DFT results

HSE06 hybrid DFT gives AgInSeS [#6] an enthalpy of mixing ΔH_mix from the Pmn21 end members AgInS2 and AgInSe2 of 4.272 meV per atom.